Simulation summary

Crystal	Case	Theory	Remark	Result
Si-terminated PtSi(011) bearing a N(CH$_{3}$)$_{2}$ adlayer (axes b < a < c)	A = 1.58 nm²	RPBE//rev-vdW-DF2	not checked against measurements; the surface itself rearranges; a forced packing, past saturation	ΔE$_{f}$ per adsorbate at θ = 6.3 nm⁻² (ref. CH$_{4}$(g), NH$_{3}$(g), H$_{2}$(g)) 2.77 eV; ΔE$_{f}$ per adsorbate at θ = 7.6 nm⁻² (ref. CH$_{4}$(g), NH$_{3}$(g), H$_{2}$(g)) 3.63 eV
cyclopentadienyl (Cp) adlayer on Al/Co-terminated CoAl(110)	A = 0.91 nm²	RPBE//rev-vdW-DF2	not checked against measurements	adlayer formation energy per adsorbate at 1.1/nm², with gaseous CH$_{4}$ and H$_{2}$ as reference states 6.41 eV; adlayer formation energy per adsorbate at 2.2/nm², with gaseous CH$_{4}$ and H$_{2}$ as reference states 6.47 eV; adlayer formation energy per adsorbate at 3.3/nm², with gaseous CH$_{4}$ and H$_{2}$ as reference states 6.86 eV; adlayer formation energy per adsorbate at 4.4/nm², with gaseous CH$_{4}$ and H$_{2}$ as reference states 7.05 eV
H adatom layer on the Si-terminated (112) face of tetragonal-phase WSi$_{2}$	A = 1.24 nm²	optB88-vdW//rev-vdW-DF2	not checked against measurements; the surface itself rearranges; may be far too high, as forms that rebuild the surface were set aside	average formation energy per adsorbed species at 23.3 per square nanometre, relative to H$_{2}$ in the gas phase -0.05 eV
CH$_{3}$C adlayer on the Ru(10$\bar{1}$1) surface	A = 0.93 nm²	RPBE//rev-vdW-DF2	a forced packing, past saturation	adlayer formation energy per adsorbate at 11.9/nm², with gaseous CH$_{4}$ and H$_{2}$ as reference states 2.73 eV
adlayer of carbon atoms on the Si/Ti-terminated (131) facet of TiSi$_{2}$ in the C54 structure (unit cell with a < b < c)	A = 1.11 nm²	optB88-vdW//rev-vdW-DF2	not checked against measurements; the surface itself rearranges; at best metastable in rev-vdW-DF2; may be far too high, as forms that rebuild the surface were set aside	adlayer formation energy per adsorbate at 10.9/nm², with gaseous CH$_{4}$ and H$_{2}$ as reference states 1.87 eV
adsorbed P atoms on the Si-terminated RhSi(011) facet, MnP prototype, axis order b < a < c	A = 1.58 nm²	r²SCAN+rVV10//rev-vdW-DF2	not checked against measurements	adlayer formation energy per adsorbate at 0.6/nm², with gaseous PH$_{3}$ and H$_{2}$ as reference states -0.96 eV; adlayer formation energy per adsorbate at 2.5/nm², with gaseous PH$_{3}$ and H$_{2}$ as reference states -0.98 eV; adlayer formation energy per adsorbate at 7.6/nm², with gaseous PH$_{3}$ and H$_{2}$ as reference states -0.66 eV; adlayer formation energy per adsorbate at 10.1/nm², with gaseous PH$_{3}$ and H$_{2}$ as reference states -0.68 eV; adlayer formation energy per adsorbate at 12.6/nm², with gaseous PH$_{3}$ and H$_{2}$ as reference states -0.61 eV; adlayer formation energy per adsorbate at 13.9/nm², with gaseous PH$_{3}$ and H$_{2}$ as reference states -0.57 eV
Co/Si-terminated CoSi$_{2}$(110) with an adlayer of Cl atoms	A = 1.21 nm²	rev-vdW-DF2	not checked against measurements; lies above a mixture of thinner and denser layers in rev-vdW-DF2	average formation energy per adsorbed species at 12.4 per square nanometre, relative to Cl$_{2}$ in the gas phase -1.36 eV
adlayer of MoCp on Mo/N-terminated β-Mo2N(001)	A = 1.62 nm²	rev-vdW-DF2	not checked against measurements	E$_{f}$ per adsorbate at 0.6 nm⁻² (average, referenced to Mo(s), CH$_{4}$(g) and H$_{2}$(g)) 5.11 eV; E$_{f}$ per adsorbate at 1.9 nm⁻² (average, referenced to Mo(s), CH$_{4}$(g) and H$_{2}$(g)) 4.74 eV; E$_{f}$ per adsorbate at 3.1 nm⁻² (average, referenced to Mo(s), CH$_{4}$(g) and H$_{2}$(g)) 4.80 eV; E$_{f}$ per adsorbate at 3.7 nm⁻² (average, referenced to Mo(s), CH$_{4}$(g) and H$_{2}$(g)) 4.88 eV; E$_{f}$ per adsorbate at 4.3 nm⁻² (average, referenced to Mo(s), CH$_{4}$(g) and H$_{2}$(g)) 5.15 eV; E$_{f}$ per adsorbate at 4.9 nm⁻² (average, referenced to Mo(s), CH$_{4}$(g) and H$_{2}$(g)) 5.50 eV
adlayer of Cp on Ni/Si-terminated NiSi(010) (axes b < a < c)	A = 1.73 nm²	r²SCAN+rVV10//rev-vdW-DF2	not checked against measurements	adlayer formation energy per adsorbate at 4.0/nm², with gaseous CH$_{4}$ and H$_{2}$ as reference states 5.72 eV
CHC adlayer on the Si-terminated NbSi$_{2}$(10$\bar{1}$2) surface	A = 1.53 nm²	rev-vdW-DF2	not checked against measurements; the surface itself rearranges	adlayer formation energy per adsorbate at 6.5/nm², with gaseous CH$_{4}$ and H$_{2}$ as reference states 2.87 eV; adlayer formation energy per adsorbate at 7.8/nm², with gaseous CH$_{4}$ and H$_{2}$ as reference states 2.99 eV; adlayer formation energy per adsorbate at 9.1/nm², with gaseous CH$_{4}$ and H$_{2}$ as reference states 3.07 eV
NH$_{2}$ adlayer on the Mo(110) surface	A = 1.12 nm²	rev-vdW-DF2	-	adlayer formation energy per adsorbate at 10.7/nm², with gaseous NH$_{3}$ and H$_{2}$ as reference states -0.90 eV; adlayer formation energy per adsorbate at 12.5/nm², with gaseous NH$_{3}$ and H$_{2}$ as reference states -0.72 eV; adlayer formation energy per adsorbate at 14.3/nm², with gaseous NH$_{3}$ and H$_{2}$ as reference states -0.54 eV
adsorbed CH$_{3}$C layer on the Si-terminated (210) surface of HfSi (lattice constants b < c < a)	A = 1.07 nm²	rev-vdW-DF2	not checked against measurements	adlayer formation energy per adsorbate at 0.9/nm², with gaseous CH$_{4}$ and H$_{2}$ as reference states 1.65 eV; adlayer formation energy per adsorbate at 1.9/nm², with gaseous CH$_{4}$ and H$_{2}$ as reference states 1.61 eV; adlayer formation energy per adsorbate at 3.7/nm², with gaseous CH$_{4}$ and H$_{2}$ as reference states 1.62 eV; adlayer formation energy per adsorbate at 5.6/nm², with gaseous CH$_{4}$ and H$_{2}$ as reference states 1.81 eV; adlayer formation energy per adsorbate at 6.5/nm², with gaseous CH$_{4}$ and H$_{2}$ as reference states 1.89 eV; adlayer formation energy per adsorbate at 7.5/nm², with gaseous CH$_{4}$ and H$_{2}$ as reference states 1.98 eV
adlayer of ScCp on Sc/Si-terminated ScSi(010) (axes c < a < b)	A = 1.6 nm²	RPBE//rev-vdW-DF2	not checked against measurements; the program warned about an electronic state	E$_{f}$ per adsorbate at 5.0 nm⁻² (average, referenced to Sc(s), CH$_{4}$(g) and H$_{2}$(g)) 6.11 eV
an adlayer of OH on Si-terminated NiSi2(111)	1.15 nm² cell	r²SCAN+rVV10//rev-vdW-DF2	not checked against measurements; the surface itself rearranges	adlayer formation energy per adsorbate at 9.5/nm², with gaseous H$_{2}$O and H$_{2}$ as reference states -1.14 eV; adlayer formation energy per adsorbate at 11.3/nm², with gaseous H$_{2}$O and H$_{2}$ as reference states -1.12 eV
adlayer of acac on Rh(211)	1.07 nm² cell, acac: acetylacetonate	optB88-vdW//rev-vdW-DF2	not checked against measurements	ΔE$_{f}$ per adsorbate at θ = 0.9 nm⁻² (ref. CH$_{4}$(g), H$_{2}$O(g), H$_{2}$(g)) 3.45 eV; ΔE$_{f}$ per adsorbate at θ = 1.9 nm⁻² (ref. CH$_{4}$(g), H$_{2}$O(g), H$_{2}$(g)) 3.50 eV; ΔE$_{f}$ per adsorbate at θ = 2.8 nm⁻² (ref. CH$_{4}$(g), H$_{2}$O(g), H$_{2}$(g)) 3.67 eV; ΔE$_{f}$ per adsorbate at θ = 3.7 nm⁻² (ref. CH$_{4}$(g), H$_{2}$O(g), H$_{2}$(g)) 4.22 eV; ΔE$_{f}$ per adsorbate at θ = 4.7 nm⁻² (ref. CH$_{4}$(g), H$_{2}$O(g), H$_{2}$(g)) 4.54 eV
CN on Al-terminated theta-CuAl$_{2}$(001)	A = 1.46 nm²	r²SCAN+rVV10//rev-vdW-DF2	not checked against measurements; the surface itself rearranges; may be far too high, as forms that rebuild the surface were set aside	ΔE$_{f}$ per adsorbate at θ = 9.6 nm⁻² (ref. CH$_{4}$(g), NH$_{3}$(g), H$_{2}$(g)) 2.77 eV
C/ε-TaN(10$\bar{1}$1) (atomic adlayer, N-terminated substrate)	A = 1.12 nm²	RPBE//rev-vdW-DF2	not checked against measurements	adlayer formation energy per adsorbate at 0.9/nm², with gaseous CH$_{4}$ and H$_{2}$ as reference states 1.99 eV; adlayer formation energy per adsorbate at 3.6/nm², with gaseous CH$_{4}$ and H$_{2}$ as reference states 2.14 eV
CH$_{3}$CH(CH$_{2}$)CH$_{3}$/NiAl(110), Al/Ni-terminated surface	A = 0.94 nm²	rev-vdW-DF2	not checked against measurements; at best metastable in rev-vdW-DF2; a forced packing, past saturation	adlayer formation energy per adsorbate at 8.5/nm², with gaseous CH$_{4}$ and H$_{2}$ as reference states 5.69 eV
adlayer of Cp on Al-terminated γ-TiAl(110)	A = 1.37 nm²	rev-vdW-DF2	not checked against measurements	adlayer formation energy per adsorbate at 0.7/nm², with gaseous CH$_{4}$ and H$_{2}$ as reference states 5.32 eV; adlayer formation energy per adsorbate at 1.5/nm², with gaseous CH$_{4}$ and H$_{2}$ as reference states 5.31 eV; adlayer formation energy per adsorbate at 2.2/nm², with gaseous CH$_{4}$ and H$_{2}$ as reference states 5.38 eV; adlayer formation energy per adsorbate at 2.9/nm², with gaseous CH$_{4}$ and H$_{2}$ as reference states 5.42 eV; adlayer formation energy per adsorbate at 3.7/nm², with gaseous CH$_{4}$ and H$_{2}$ as reference states 5.58 eV
SiF adlayer on the Pt(111) surface	A = 1.29 nm²	RPBE//rev-vdW-DF2	the surface itself rearranges	ΔE$_{f}$ per adsorbate at θ = 7.0 nm⁻² (ref. HF(g), SiH$_{4}$(g), H$_{2}$(g)) -2.63 eV
adlayer of iPr-amd on Co(0001)	1.33 nm² cell, iPr-amd: N,N'-diisopropylacetamidinate	r²SCAN+rVV10//rev-vdW-DF2	not checked against measurements; at best metastable in rev-vdW-DF2; a forced packing, past saturation; its magnetic state may differ from rev-vdW-DF2's; the program warned about an electronic state	ΔE$_{f}$ per adsorbate at θ = 3.0 nm⁻² (ref. CH$_{4}$(g), NH$_{3}$(g), H$_{2}$(g)) 8.18 eV
(CH$_{3}$)$_{3}$CN adsorbed on Si-terminated tetragonal MoSi$_{2}$(112)	A = 1.24 nm²	rev-vdW-DF2	not checked against measurements; the surface itself rearranges; a forced packing, past saturation	ΔE$_{f}$ per adsorbate at θ = 4.8 nm⁻² (ref. CH$_{4}$(g), NH$_{3}$(g), H$_{2}$(g)) 3.16 eV
atomic chlorine adsorbed as a layer on W(110)	A = 1.14 nm²	RPBE//rev-vdW-DF2	-	average formation energy per adsorbed species at 12.3 per square nanometre, relative to Cl$_{2}$ in the gas phase -1.50 eV; average formation energy per adsorbed species at 14.1 per square nanometre, relative to Cl$_{2}$ in the gas phase -1.05 eV
an adlayer of atomic Ni on Ni-terminated δ-Ni2Si(100) (axes b < a < c)	1.05 nm² cell	RPBE//rev-vdW-DF2	not checked against measurements; lies above a mixture of thinner and denser layers in rev-vdW-DF2	average formation energy per adsorbate with respect to solid Ni, 7.6 adsorbates/nm² 0.17 eV; average formation energy per adsorbate with respect to solid Ni, 11.5 adsorbates/nm² 0.23 eV; average formation energy per adsorbate with respect to solid Ni, 13.4 adsorbates/nm² 0.22 eV; average formation energy per adsorbate with respect to solid Ni, 17.2 adsorbates/nm² 0.18 eV